Computed values

compound	symmetry	system	theory	remark	result
indium antimonide-I	-	neutral V_In, simulation box of 32 atoms	LAK	doubtful: the moment doesn't fit the electron count, so bands are partly filled on this k-mesh	total spin magnetic moment of the cell 0.719 Bohr magnetons; largest single-site spin moment (m_max) 0.026 Bohr magnetons
ordered MoSe1.5Te0.5	P3m1	As_Te, 1 out of 4	HSE06	doubtful	total spin magnetic moment of the cell 0.500 Bohr magnetons; largest single-site spin moment (m_max) 0.077 Bohr magnetons
zinc-blende cadmium telluride	-	neutral Cd_Te, simulation box of 32 atoms	r²SCAN	doubtful	total spin magnetic moment of the cell 2 Bohr magnetons
ZrSi5N8	I-4	Bi_Si (site 1 of 2), 1 out of 10	mBJ	doubtful	total spin magnetic moment of the cell 1 Bohr magnetons
ordered In0.5GaAl0.5O3	R3	Pb_In, 1 out of 4	mBJ	-	total spin magnetic moment of the cell 1 Bohr magnetons; largest single-site spin moment (m_max) 0.292 Bohr magnetons
ordered Ge1.5Si1.5N4	P-6	Al_Si, 1 out of 6	PBEsol	doubtful: the moment doesn't fit the electron count, so bands are partly filled on this k-mesh	total spin magnetic moment of the cell 0.778 Bohr magnetons; largest single-site spin moment (m_max) 0.119 Bohr magnetons
LiH	Fm-3m	Co substituting for Li, 1 in 27	r²SCAN	-	total spin magnetic moment of the cell 2 Bohr magnetons; largest single-site spin moment (m_max) 1.543 Bohr magnetons
wollastonite (calcium metasilicate)	P-1	B_Si (site 2 of 3), 1 out of 6	PBEsol	-	total spin magnetic moment of the cell 1 Bohr magnetons; largest single-site spin moment (m_max) 0.416 Bohr magnetons
ordered Ge0.75Si0.25O2	C2	Al_Ge (site 2 of 2), 1 out of 6	r²SCAN	-	total spin magnetic moment of the cell 1 Bohr magnetons; largest single-site spin moment (m_max) 0.178 Bohr magnetons
copper indium sulfide	P63/mmc	Ni_Cu, 1 out of 8	r2SCAN+rVV10	-	total spin magnetic moment of the cell 1 Bohr magnetons; largest single-site spin moment (m_max) 0.839 Bohr magnetons
Ta2O5	Pmmn	F substituting for O (site 2 of 3), 10% F	r2SCAN+rVV10	doubtful	total spin magnetic moment of the cell 0.183 Bohr magnetons; largest single-site spin moment (m_max) 0.100 Bohr magnetons
In2GaAlO6	P-6m2	P substituting for O (next to 3 Al), 1 in 18	PBE	-	total spin magnetic moment of the cell 0.961 Bohr magnetons; largest single-site spin moment (m_max) 0.281 Bohr magnetons
Ti3SnO8	Immm	N_O (site 1 of 3), doped with 3.12% nitrogen	r²SCAN	-	total spin magnetic moment of the cell 1 Bohr magnetons; largest single-site spin moment (m_max) 0.653 Bohr magnetons
CaMn2Sb2	P-3m1	Pb_Sb, 1 out of 12	PBE	doubtful	total spin magnetic moment of the cell 0.145 Bohr magnetons; largest single-site spin moment (m_max) 3.834 Bohr magnetons
ordered Hf0.5Zr0.5Se2	P-3m1	neutral V_Hf, simulation box of 24 atoms	PBE	doubtful	total spin magnetic moment of the cell 2.073 Bohr magnetons; largest single-site spin moment (m_max) 0.352 Bohr magnetons
Fe3Co3Si2	R3m	As_Si (next to 5 Co and 3 Fe), doped with 25% arsenic	PBEsol	-	total spin magnetic moment of the cell 21.3 Bohr magnetons; largest single-site spin moment (m_max) 2.697 Bohr magnetons